Simulation summary

Formula, System, Theory, Remark, ²⁵Mg quadrupolar coupling constant C_Q [MHz], Local spin population from Voronoi analysis [electrons]
B1 MgO, "Mg-site Li adjacent to Mg-site Li, charge -1, spin 1/2, about C2v symmetry, nucleus: Mg with 6 O at 2.09 to 2.17 Å, 4.59 Å from the atom with the most spin, mean of 2 alike", PBEsol on HSE06 geometries, "HSE06, which gave the structure, may spread the hole too far", 2.10, 0.001